Simulation summary

BaCsCl3 (space group Cmcm) was studied in DFT (PBE), where its ρ_calc equals 3.15 g cm⁻³, its energy above the convex hull of competing phases equals 26 meV atom⁻¹ and its cohesion energy equals 3.74 eV/atom.
Cs5HoTe4 (space group Pmmn) was studied in DFT (PBE) (remark: 4f levels left out), where its computed minimum vertical gap between the valence and conduction bands equals 1.99 eV.
Within DFT (PBEsol), Cd3Tl2Te4 (space group P4_2/nnm) is found to have a magnetic moment per atom of 0.00 μ_B/atom.
Within DFT (PBE), Nb3Na2B14 (space group P6/mmm) is found to have an E_form of -0.23 eV/atom.
SrLaFe2O6 (space group P321) was studied in r²SCAN+U, where its magnetic moment per atom equals 0.57 μ_B/atom.
Within DFT (PBE), Ni2BaF6 (space group Fm-3m) is found to have a magnetic moment per atom of 0.00 μ_B/atom.
Co2HgO4 (space group Pmma) was studied in DFT (PBE), where its E_form equals -0.83 eV/atom.
Within r2SCAN meta-GGA, WTaNaO6 (space group Ima2) is found to have a ρ_calc of 5.77 g cm⁻³, an energy above the convex hull of competing phases of 28 meV atom⁻¹ and a cohesion energy of 6.40 eV/atom.